Relaxed structures from a DFT study of RuCl4 adsorbed on Al/Ru-terminated RuAl(110)

They can include metastable forms and reference structures, such as a clean host or a free molecule. Learned potentials proposed many of the starting structures, and made any amorphous part.

A slab (Al32Cl4Ru33), relaxed in rev-vdW-DF2 with the first 32 atoms held:
69
Lattice="10.3674 0 0 -3.4558 9.7744 0 0 0 22.5" pbc="T T F"
Ru 0.864 1.222 6
Al 3.456 1.222 6
Ru 6.048 1.222 6
Al 8.639 1.222 6
Al 0 3.665 6
Ru 2.592 3.665 6
Al 5.184 3.665 6
Ru 7.776 3.665 6
Ru -0.864 6.109 6
Al 1.728 6.109 6
Ru 4.32 6.109 6
Al 6.912 6.109 6
Al -1.728 8.553 6
Ru 0.864 8.553 6
Al 3.456 8.553 6
Ru 6.048 8.553 6
Al 0 0 8.116
Ru 2.592 0 8.116
Al 5.184 0 8.116
Ru 7.776 0 8.116
Ru -0.864 2.444 8.116
Al 1.728 2.444 8.116
Ru 4.32 2.444 8.116
Al 6.912 2.444 8.116
Al -1.728 4.887 8.116
Ru 0.864 4.887 8.116
Al 3.456 4.887 8.116
Ru 6.048 4.887 8.116
Ru -2.592 7.331 8.116
Al 0 7.331 8.116
Ru 2.592 7.331 8.116
Al 5.184 7.331 8.116
Ru 0.857 1.21 10.188
Al 3.465 1.218 10.245
Ru 6.033 1.233 10.229
Al 8.629 1.229 10.202
Ru 2.566 3.629 10.173
Al -0.008 3.671 10.245
Ru 7.76 3.676 10.229
Ru -0.849 6.099 10.23
Ru 4.345 6.146 10.173
Al 6.918 6.101 10.245
Al -1.717 8.545 10.202
Ru 0.879 8.542 10.23
Al 3.448 8.558 10.245
Ru 6.056 8.563 10.188
Al 5.187 3.663 10.257
Al 1.725 6.111 10.257
Al 3.455 4.888 12.013
Al 0.001 -0.001 12.317
Al 5.185 0 12.331
Ru 7.786 0.056 12.297
Al 1.678 2.378 12.276
Ru 9.454 2.415 12.297
Al 6.846 2.49 12.32
Al -1.728 4.886 12.331
Al 0.062 7.287 12.322
Ru -2.546 7.357 12.294
Al 5.229 7.4 12.276
Ru -0.874 9.722 12.294
Ru 4.25 2.445 12.481
Ru 0.887 4.825 12.482
Ru 6.023 4.953 12.481
Ru 2.658 7.33 12.483
Ru 3.45 4.891 14.329
Cl 3.864 2.613 14.822
Cl 1.167 4.519 14.824
Cl 5.736 5.262 14.822
Cl 3.04 7.168 14.824

A slab (Al32Cl4Ru33), relaxed in rev-vdW-DF2 with the first 32 atoms held:
69
Lattice="10.3674 0 0 -3.4558 9.7744 0 0 0 22.5" pbc="T T F"
Ru 0.864 1.222 6
Al 3.456 1.222 6
Ru 6.048 1.222 6
Al 8.639 1.222 6
Al 0 3.665 6
Ru 2.592 3.665 6
Al 5.184 3.665 6
Ru 7.776 3.665 6
Ru -0.864 6.109 6
Al 1.728 6.109 6
Ru 4.32 6.109 6
Al 6.912 6.109 6
Al -1.728 8.553 6
Ru 0.864 8.553 6
Al 3.456 8.553 6
Ru 6.048 8.553 6
Al 0 0 8.116
Ru 2.592 0 8.116
Al 5.184 0 8.116
Ru 7.776 0 8.116
Ru -0.864 2.444 8.116
Al 1.728 2.444 8.116
Ru 4.32 2.444 8.116
Al 6.912 2.444 8.116
Al -1.728 4.887 8.116
Ru 0.864 4.887 8.116
Al 3.456 4.887 8.116
Ru 6.048 4.887 8.116
Ru -2.592 7.331 8.116
Al 0 7.331 8.116
Ru 2.592 7.331 8.116
Al 5.184 7.331 8.116
Ru 0.85 1.231 10.229
Al 3.45 1.228 10.245
Ru 6.024 1.184 10.173
Al 0.009 3.657 10.245
Ru 2.609 3.654 10.229
Ru 7.803 3.7 10.173
Ru -0.854 6.118 10.188
Al 1.741 6.1 10.203
Ru 4.337 6.096 10.229
Al 6.904 6.113 10.245
Ru 0.858 8.541 10.188
Al 3.466 8.546 10.245
Al -1.738 8.559 10.203
Ru 6.034 8.563 10.229
Al 8.645 1.218 10.256
Al 5.182 3.666 10.256
Al 6.915 2.441 12.013
Al 10.308 0.042 12.322
Al 1.731 2.441 12.332
Al 3.522 4.84 12.322
Ru 0.914 4.912 12.297
Al -1.677 4.951 12.277
Al 0.004 7.328 12.318
Ru 2.584 7.275 12.298
Al 5.187 7.328 12.332
Ru -2.577 7.381 12.298
Ru -0.906 9.744 12.297
Al 1.685 9.705 12.277
Ru 4.346 2.378 12.483
Ru -0.884 2.504 12.484
Ru 6.118 4.884 12.483
Ru 4.256 9.773 12.483
Ru 6.915 2.44 14.329
Cl 7.325 0.162 14.823
Cl 4.631 2.068 14.823
Cl 9.199 2.811 14.823
Cl 6.505 4.718 14.822

A slab (Al32Cl4Ru33), relaxed in rev-vdW-DF2 with the first 32 atoms held:
69
Lattice="10.3674 0 0 -3.4558 9.7744 0 0 0 22.5" pbc="T T F"
Ru 0.864 1.222 6
Al 3.456 1.222 6
Ru 6.048 1.222 6
Al 8.639 1.222 6
Al 0 3.665 6
Ru 2.592 3.665 6
Al 5.184 3.665 6
Ru 7.776 3.665 6
Ru -0.864 6.109 6
Al 1.728 6.109 6
Ru 4.32 6.109 6
Al 6.912 6.109 6
Al -1.728 8.553 6
Ru 0.864 8.553 6
Al 3.456 8.553 6
Ru 6.048 8.553 6
Al 0 0 8.116
Ru 2.592 0 8.116
Al 5.184 0 8.116
Ru 7.776 0 8.116
Ru -0.864 2.444 8.116
Al 1.728 2.444 8.116
Ru 4.32 2.444 8.116
Al 6.912 2.444 8.116
Al -1.728 4.887 8.116
Ru 0.864 4.887 8.116
Al 3.456 4.887 8.116
Ru 6.048 4.887 8.116
Ru -2.592 7.331 8.116
Al 0 7.331 8.116
Ru 2.592 7.331 8.116
Al 5.184 7.331 8.116
Ru 0.872 1.224 10.209
Al 3.466 1.243 10.231
Ru 6.051 1.222 10.221
Al 8.658 1.231 10.211
Ru 2.592 3.665 10.242
Ru 7.776 3.665 10.19
Ru -0.867 6.109 10.221
Al 1.718 6.088 10.231
Ru 4.311 6.107 10.209
Al 6.893 6.099 10.211
Al 3.45 8.549 10.215
Al -1.722 8.556 10.216
Ru 0.864 8.553 10.192
Ru 6.048 8.553 10.195
Al 0.008 3.649 10.253
Al 5.176 3.682 10.253
Al 6.916 2.478 12.236
Al 8.635 4.852 12.236
Al 1.749 2.417 12.325
Al 3.435 4.914 12.325
Al -0.02 7.336 12.318
Ru 2.541 7.343 12.301
Al 5.11 7.356 12.29
Ru 7.732 7.35 12.274
Al -3.382 9.749 12.29
Ru -0.813 9.762 12.301
Al 1.748 9.769 12.318
Ru 4.364 9.755 12.274
Ru 9.47 2.343 12.415
Ru 4.334 2.488 12.382
Ru 0.85 4.843 12.382
Ru 6.081 4.988 12.415
Ru 7.776 3.665 14.341
Cl 5.807 2.244 14.514
Cl -0.623 5.087 14.514
Cl 9.181 1.833 14.749
Cl 6.371 5.498 14.749

A slab (Al32Cl4Ru33), relaxed in rev-vdW-DF2 with the first 32 atoms held:
69
Lattice="10.3674 0 0 -3.4558 9.7744 0 0 0 22.5" pbc="T T F"
Ru 0.864 1.222 6
Al 3.456 1.222 6
Ru 6.048 1.222 6
Al 8.639 1.222 6
Al 0 3.665 6
Ru 2.592 3.665 6
Al 5.184 3.665 6
Ru 7.776 3.665 6
Ru -0.864 6.109 6
Al 1.728 6.109 6
Ru 4.32 6.109 6
Al 6.912 6.109 6
Al -1.728 8.553 6
Ru 0.864 8.553 6
Al 3.456 8.553 6
Ru 6.048 8.553 6
Al 0 0 8.116
Ru 2.592 0 8.116
Al 5.184 0 8.116
Ru 7.776 0 8.116
Ru -0.864 2.444 8.116
Al 1.728 2.444 8.116
Ru 4.32 2.444 8.116
Al 6.912 2.444 8.116
Al -1.728 4.887 8.116
Ru 0.864 4.887 8.116
Al 3.456 4.887 8.116
Ru 6.048 4.887 8.116
Ru -2.592 7.331 8.116
Al 0 7.331 8.116
Ru 2.592 7.331 8.116
Al 5.184 7.331 8.116
Ru 0.864 1.222 10.242
Ru 6.048 1.222 10.189
Al -0.01 3.644 10.232
Ru 2.584 3.663 10.21
Al 5.165 3.656 10.211
Ru 7.773 3.665 10.221
Ru -0.864 6.109 10.192
Al 1.722 6.105 10.216
Ru 4.32 6.109 10.196
Al 6.917 6.113 10.216
Al -1.718 8.574 10.232
Ru 0.867 8.553 10.221
Al 3.474 8.562 10.211
Ru 6.056 8.555 10.21
Al 3.448 1.239 10.252
Al 8.647 1.205 10.252
Al 5.188 0.035 12.236
Al 6.908 2.408 12.236
Al 1.706 2.473 12.325
Ru 0.812 4.902 12.302
Al 3.381 4.914 12.289
Ru 6.004 4.905 12.275
Al 8.62 4.891 12.318
Ru -2.54 7.316 12.302
Al 0.02 7.328 12.318
Ru 2.636 7.312 12.274
Al 5.258 7.304 12.289
Al -3.433 9.746 12.325
Ru 2.606 0.048 12.38
Ru 9.489 2.397 12.381
Ru 4.353 2.546 12.416
Ru 4.286 9.672 12.416
Ru 6.048 1.222 14.34
Cl 8.02 2.639 14.514
Cl 0.621 9.579 14.514
Cl 4.648 3.058 14.749
Cl 3.992 9.162 14.749

A slab (Al32Cl4Ru33), relaxed in rev-vdW-DF2 with the first 32 atoms held:
69
Lattice="10.3674 0 0 -3.4558 9.7744 0 0 0 22.5" pbc="T T F"
Ru 0.864 1.222 6
Al 3.456 1.222 6
Ru 6.048 1.222 6
Al 8.639 1.222 6
Al 0 3.665 6
Ru 2.592 3.665 6
Al 5.184 3.665 6
Ru 7.776 3.665 6
Ru -0.864 6.109 6
Al 1.728 6.109 6
Ru 4.32 6.109 6
Al 6.912 6.109 6
Al -1.728 8.553 6
Ru 0.864 8.553 6
Al 3.456 8.553 6
Ru 6.048 8.553 6
Al 0 0 8.116
Ru 2.592 0 8.116
Al 5.184 0 8.116
Ru 7.776 0 8.116
Ru -0.864 2.444 8.116
Al 1.728 2.444 8.116
Ru 4.32 2.444 8.116
Al 6.912 2.444 8.116
Al -1.728 4.887 8.116
Ru 0.864 4.887 8.116
Al 3.456 4.887 8.116
Ru 6.048 4.887 8.116
Ru -2.592 7.331 8.116
Al 0 7.331 8.116
Ru 2.592 7.331 8.116
Al 5.184 7.331 8.116
Ru 0.866 1.224 10.201
Al 3.445 1.204 10.226
Ru 6.039 1.223 10.205
Al -0.003 3.652 10.22
Ru 2.592 3.665 10.216
Al 5.187 3.679 10.22
Ru 7.776 3.665 10.196
Ru -0.855 6.108 10.205
Al 1.739 6.127 10.226
Ru 4.318 6.107 10.201
Al -1.712 8.537 10.238
Ru 0.864 8.553 10.237
Al 3.439 8.568 10.239
Ru 6.048 8.553 10.178
Al 8.627 1.228 10.25
Al 6.924 6.103 10.25
Al 5.163 7.363 12.197
Al -3.436 9.743 12.197
Al 5.152 0.052 12.318
Al 1.696 2.413 12.345
Ru 4.273 2.473 12.287
Al 6.826 2.499 12.267
Al -1.642 4.832 12.267
Ru 0.911 4.858 12.287
Al 3.488 4.918 12.344
Al 0.031 7.278 12.318
Ru 7.79 0.079 12.402
Ru 9.463 2.417 12.391
Ru 6.088 4.914 12.39
Ru 7.761 7.252 12.403
Ru 2.614 7.401 12.39
Ru -0.886 9.704 12.389
Ru 6.048 8.552 14.287
Cl 8.687 1.048 14.439
Cl 6.864 6.282 14.44
Cl 3.82 7.65 14.6
Cl -2.091 9.453 14.599
